{"compound": "PtNiGeSi", "space_group": "Pmn21", "method": "GGA-PBEsol", "volume [Å³ per atom]": 14.1}
{"compound": "SrPbNd4O8", "space_group": "Amm2", "system": "+1.5% biaxial strain in the (010) plane", "method": "PET-OMat-S (machine-learned potential)", "volume [Å³ per atom]": 17.5}